1. Pd₂BaSb₂ [P4/nmm, #129], geometry optimized at the r²SCAN level: LAK ρ₀λ product along a (constant mean free path approximation) 12.6 ×10⁻¹⁶ Ω m², ρ₀λ product along c (constant mean free path approximation) 65.3 ×10⁻¹⁶ Ω m², ρλ product (constant mean free path, from the direction-averaged conductivity) 17.2 ×10⁻¹⁶ Ω m²
2. SrCd2Ge2 [I4/mmm], r2SCAN structure: LAK ρ₀λ product along a (constant mean free path approximation) 27.2 ×10⁻¹⁶ Ω m², ρ₀λ product along c (constant mean free path approximation) 16.3 ×10⁻¹⁶ Ω m², ρλ product (constant mean free path, from the direction-averaged conductivity) 22.3 ×10⁻¹⁶ Ω m²
3. Hf2In5 [P4/mbm], r2SCAN structure: HSE06 hybrid DFT ρ₀λ product along a (constant mean free path approximation) 45.9 ×10⁻¹⁶ Ω m², ρ₀λ product along c (constant mean free path approximation) 10.7 ×10⁻¹⁶ Ω m², ρλ product (constant mean free path, from the direction-averaged conductivity) 21.9 ×10⁻¹⁶ Ω m²
4. CuSr [P6₃/mmc, #194], geometry optimized at the r²SCAN level: r2SCAN meta-GGA (remark: without dispersion, so weakly bound layers or chains may lie too far apart) ρ₀λ product along a (constant mean free path approximation) 19.9 ×10⁻¹⁶ Ω m², ρ₀λ product along c (constant mean free path approximation) 19.6 ×10⁻¹⁶ Ω m², ρλ product (constant mean free path, from the direction-averaged conductivity) 19.8 ×10⁻¹⁶ Ω m²
5. Ti₅Ge₃ [P6₃/mcm, #193], geometry optimized at the r²SCAN level: DFT (PBEsol) ρ₀λ product along a (constant mean free path approximation) 28.6 ×10⁻¹⁶ Ω m², ρ₀λ product along c (constant mean free path approximation) 16.7 ×10⁻¹⁶ Ω m², ρλ product (constant mean free path, from the direction-averaged conductivity) 23.2 ×10⁻¹⁶ Ω m²
6. Re₂C [P6₃/mmc, #194]: r²SCAN with spin–orbit coupling (remark: not checked against measurements) ρ₀λ product along a (constant mean free path approximation) 16.1 ×10⁻¹⁶ Ω m², ρ₀λ product along c (constant mean free path approximation) 6.88 ×10⁻¹⁶ Ω m², (ρ₀λ)_avg, average over transport directions, constant mean free path 11.1 ×10⁻¹⁶ Ω m²
7. AlRhLi₂ [F4̄3m, #216], geometry optimized at the r²SCAN level: DFT (PBEsol) resistivity–mean free path product, constant-λ approximation 9.59 ×10⁻¹⁶ Ω m²
8. B2 IrSc [Pm3̄m, #221], geometry optimized at the r²SCAN level: DFT (PBEsol) resistivity–mean free path product, constant-λ approximation 25.5 ×10⁻¹⁶ Ω m²
9. CoWP [Pnma, #62], structure optimized with r2SCAN, axes chosen so that c > a > b: r2SCAN meta-GGA ρ₀λ product along a (constant mean free path approximation) 43.1 ×10⁻¹⁶ Ω m², product of bulk resistivity and electron mean free path for current along b, with constant mean free path 14.7 ×10⁻¹⁶ Ω m², ρ₀λ product along c (constant mean free path approximation) 21.2 ×10⁻¹⁶ Ω m², ρλ product (constant mean free path, from the direction-averaged conductivity) 21.7 ×10⁻¹⁶ Ω m²
10. A15 Mo₃Ge [Pm3̄n, #223]: r2SCAN meta-GGA (remark: not checked against measurements) resistivity–mean free path product, constant-λ approximation 9.41 ×10⁻¹⁶ Ω m²
11. TiLaGe₃ [P6₃/mmc, #194], geometry optimized at the r²SCAN level: r²SCAN with spin–orbit coupling ρ₀λ product along a (constant mean free path approximation) 34.7 ×10⁻¹⁶ Ω m², ρ₀λ product along c (constant mean free path approximation) 31.9 ×10⁻¹⁶ Ω m², ρλ product (constant mean free path, from the direction-averaged conductivity) 33.7 ×10⁻¹⁶ Ω m²
12. GaPtLi₂ [F4̄3m, #216], geometry optimized at the r²SCAN level: DFT (PBEsol) resistivity–mean free path product, constant-λ approximation 8.61 ×10⁻¹⁶ Ω m²
13. GaPd₂Y [Pnma, #62], r2SCAN-optimized geometry, lattice parameters a > b > c: DFT (PBEsol) ρ₀λ product along a (constant mean free path approximation) 21.1 ×10⁻¹⁶ Ω m², product of bulk resistivity and electron mean free path for current along b, with constant mean free path 11.5 ×10⁻¹⁶ Ω m², ρ₀λ product along c (constant mean free path approximation) 22.3 ×10⁻¹⁶ Ω m², ρλ product (constant mean free path, from the direction-averaged conductivity) 16.7 ×10⁻¹⁶ Ω m²
14. Ni₄YAs₂ [P4₂/mnm, #136], geometry optimized at the r²SCAN level: HSE06 hybrid DFT ρ₀λ product along a (constant mean free path approximation) 15.2 ×10⁻¹⁶ Ω m², ρ₀λ product along c (constant mean free path approximation) 17.4 ×10⁻¹⁶ Ω m², ρλ product (constant mean free path, from the direction-averaged conductivity) 15.9 ×10⁻¹⁶ Ω m²
15. AuLi₃ [Fm3̄m, #225], geometry optimized at the r²SCAN level: r²SCAN with spin–orbit coupling (remark: the lattice has imaginary phonons at 295 K in one or more functionals) resistivity–mean free path product, constant-λ approximation 13.0 ×10⁻¹⁶ Ω m²
16. Pt₈Ti [I4/mmm, #139]: TASK (remark: not checked against measurements) ρ₀λ product along a (constant mean free path approximation) 7.95 ×10⁻¹⁶ Ω m², ρ₀λ product along c (constant mean free path approximation) 7.04 ×10⁻¹⁶ Ω m², (ρ₀λ)_avg, average over transport directions, constant mean free path 7.62 ×10⁻¹⁶ Ω m²
17. Cu₂TlTe₂ [I4/mmm, #139], geometry optimized at the r²SCAN level: r2SCAN meta-GGA ρ₀λ product along a (constant mean free path approximation) 18.5 ×10⁻¹⁶ Ω m², ρ₀λ product along c (constant mean free path approximation) 96.0 ×10⁻¹⁶ Ω m², ρλ product (constant mean free path, from the direction-averaged conductivity) 25.4 ×10⁻¹⁶ Ω m²
18. inverse perovskite InTi₃C, geometry optimized at the r²SCAN level: r²SCAN with spin–orbit coupling resistivity–mean free path product, constant-λ approximation 16.6 ×10⁻¹⁶ Ω m²
19. BaRu3Sn6 [Cmcm], r2SCAN structure, axes c < a < b: LAK ρ₀λ product along a (constant mean free path approximation) 37.4 ×10⁻¹⁶ Ω m², product of bulk resistivity and electron mean free path for current along b, with constant mean free path 314 ×10⁻¹⁶ Ω m², ρ₀λ product along c (constant mean free path approximation) 19.4 ×10⁻¹⁶ Ω m², ρλ product (constant mean free path, from the direction-averaged conductivity) 36.8 ×10⁻¹⁶ Ω m²
20. OsY₃ [Pnma, #62], relaxed using the r2SCAN functional, c the shortest axis and b the longest: HSE06 hybrid DFT ρ₀λ product along a (constant mean free path approximation) 36.2 ×10⁻¹⁶ Ω m², product of bulk resistivity and electron mean free path for current along b, with constant mean free path 32.7 ×10⁻¹⁶ Ω m², ρ₀λ product along c (constant mean free path approximation) 30.5 ×10⁻¹⁶ Ω m², ρλ product (constant mean free path, from the direction-averaged conductivity) 33.0 ×10⁻¹⁶ Ω m²
21. Hf3Ni4Ge4 [Immm], r2SCAN structure, axes a < b < c: r2SCAN meta-GGA ρ₀λ product along a (constant mean free path approximation) 27.5 ×10⁻¹⁶ Ω m², product of bulk resistivity and electron mean free path for current along b, with constant mean free path 38.6 ×10⁻¹⁶ Ω m², ρ₀λ product along c (constant mean free path approximation) 56.9 ×10⁻¹⁶ Ω m², ρλ product (constant mean free path, from the direction-averaged conductivity) 37.6 ×10⁻¹⁶ Ω m²
22. Ta2N [P-3m1]: HSE06 hybrid DFT (remark: not checked against measurements) ρ₀λ product along a (constant mean free path approximation) 12.1 ×10⁻¹⁶ Ω m², ρ₀λ product along c (constant mean free path approximation) 7.45 ×10⁻¹⁶ Ω m², (ρ₀λ)_avg, average over transport directions, constant mean free path 10.0 ×10⁻¹⁶ Ω m²
23. Ga₃Pd₇ [C2/m, #12], r2SCAN-relaxed structure, b < c < a: HSE06 hybrid DFT ρλ product (constant mean free path, from the direction-averaged conductivity) 18.9 ×10⁻¹⁶ Ω m²
24. Sn₃NiHf₅ [P6₃/mcm, #193], geometry optimized at the r²SCAN level: DFT (PBEsol) ρ₀λ product along a (constant mean free path approximation) 28.1 ×10⁻¹⁶ Ω m², ρ₀λ product along c (constant mean free path approximation) 9.29 ×10⁻¹⁶ Ω m², ρλ product (constant mean free path, from the direction-averaged conductivity) 16.8 ×10⁻¹⁶ Ω m²